Simulation summary

GaSCl [R3m] was studied in HSE06+BSE, where its binding energy of the lowest direct exciton equals 0.467 eV, its energy of the lowest bright exciton equals 3.463 eV and its refractive index at 589 nm with excitons equals 2.256. Ge7Si [Cm] (+0.75% [100] uniaxial strain) was studied in Tersoff (force field), where its energy relative to the unstrained cell equals 0.571 meV/atom and its uniaxial stress, positive in tension equals 1.122 GPa. Ca4FeNi2C5 [C2/m] (-3% biaxial strain in the (001) plane) was studied in PBEsol (remark: not the ground state), where its longest distance from Ca to its first shell of neighbours equals 3.216 Å and its strain normal to the (001) plane equals 3.736 %. Within PET-OMat-S (machine-learned potential), LaCuSb [P63/mmc] is found to have a volume of 25 Å³/atom.